ωB97M-V//ωB97X-D3(BJ) gives the gas-phase dissociative ionization e⁻ + Cu(nacnac)(PH3) → Cu(PH3) + nacnac⁺ (rearranged) + 2 e⁻ (nacnac: N,N'-dimethyl-2,4-pentanediiminato) (remark: not checked against measurements) a thermochemical threshold E_th(0 K) of 8.52 eV.